[RPA, on RPBE's structures] monoclinic Bi3Pd (100) surface (P2/c, #13), sites: 1: O adsorption energy (RPA) = 1.49 eV, E_ads^RPA(OH) = 0.72 eV, ΔE_O* − ΔE_OH* at the RPA level = 0.77 eV
[RPA, on RPBE's structures] orthorhombic HgAgPd2 (100) surface (Amm2, #38), sites: 1: O adsorption energy (RPA) = 1.38 eV, E_ads^RPA(OH) = 0.55 eV, ΔE_O* − ΔE_OH* at the RPA level = 0.83 eV
[RPA, on RPBE's structures] rhombohedral AgCuPd2 (10-14) surface (R-3m, #166), sites: 1 (remark: relaxed again to a volume 8% larger than its try's): O adsorption energy (RPA) = 1.13 eV
[RPA, on RPBE's structures] trigonal Bi2Rh (0001) surface (P31m, #157), sites: 1: O adsorption energy (RPA) = 1.49 eV, E_ads^RPA(OH) = 0.69 eV, ΔE_O* − ΔE_OH* at the RPA level = 0.81 eV